We ran r2SCAN on C1 Cr2 Zn1 (No. 194) and found that its mass density is 6.67 g/cm^3, its decomposition energy ΔE_d (compound minus competing phases) is 73 meV atom⁻¹, its cohesive energy per atom is 3.99 eV per atom and its electronic DOS g(E_F) is 0.51 per eV per atom.

We ran r2SCAN on O9 Si3 Sr2 Yb1 (No. 15) and found that its mass density is 4.43 g/cm^3, its decomposition energy ΔE_d (compound minus competing phases) is 23 meV atom⁻¹, its cohesive energy per atom is 6.24 eV per atom and its electronic DOS g(E_F) is 0.18 per eV per atom.

When Ag1 Hg1 Te2 Tl1 (No. 62) is calculated with r2SCAN+rVV10, the mass density is 8.60 g/cm^3, the decomposition energy ΔE_d (compound minus competing phases) is 12 meV atom⁻¹ and the cohesive energy per atom is 2.46 eV per atom.

When Cu2 O3 Ru1 (No. 12) is calculated with r2SCAN, the mass density is 6.87 g/cm^3, the decomposition energy ΔE_d (compound minus competing phases) is 84 meV atom⁻¹, the cohesive energy per atom is 4.54 eV per atom and the electronic DOS g(E_F) is 0.18 per eV per atom.

When Cu1 K1 Mn1 S2 (No. 119) is calculated with r2SCAN, the mass density is 3.61 g/cm^3, the decomposition energy ΔE_d (compound minus competing phases) is -17 meV atom⁻¹ and the cohesive energy per atom is 3.81 eV per atom.

When C3 N1 Ti4 (No. 166) is calculated with r2SCAN, the mass density is 5.03 g/cm^3, the decomposition energy ΔE_d (compound minus competing phases) is 6 meV atom⁻¹, the cohesive energy per atom is 7.04 eV per atom and the electronic DOS g(E_F) is 0.18 per eV per atom.

When Cu1 In4 Pt5 (No. 25) is calculated with BEEF-vdW, the mass density is 13.08 g/cm^3, the decomposition energy ΔE_d (compound minus competing phases) is 35 meV atom⁻¹ and the electronic DOS g(E_F) is 0.30 per eV per atom.

We ran r2SCAN on Lu2RuO5 (P63/mmc) and found that its mass density is 8.64 g/cm^3, its decomposition energy ΔE_d (compound minus competing phases) is 185 meV atom⁻¹ and its cohesive energy per atom is 6.33 eV per atom.

We ran r2SCAN on Sc2PtAl (Fm-3m) and found that its mass density is 6.99 g/cm^3, its decomposition energy ΔE_d (compound minus competing phases) is 121 meV atom⁻¹, its cohesive energy per atom is 5.19 eV per atom and its electronic DOS g(E_F) is 0.57 per eV per atom.

When Co1 Pd5 Ti2 (No. 63) is calculated with PBEsol, the mass density is 10.21 g/cm^3, the decomposition energy ΔE_d (compound minus competing phases) is 48 meV atom⁻¹ and the electronic DOS g(E_F) is 0.43 per eV per atom.

When lithium iron fluorosulfate (LiFe(SO4)F) (No. 2) is calculated with r2SCAN+U, the mass density is 3.29 g/cm^3 and the decomposition energy ΔE_d (compound minus competing phases) is 21 meV atom⁻¹. As measured, LiFe(SO4)F (triclinic, P-1) has a density of 3.23 g/cm³.

We ran r2SCAN+U+rVV10 on Cu3 H2 O12 Si4 (No. 2) and found that its mass density is 3.69 g/cm^3 and its decomposition energy ΔE_d (compound minus competing phases) is 16 meV atom⁻¹.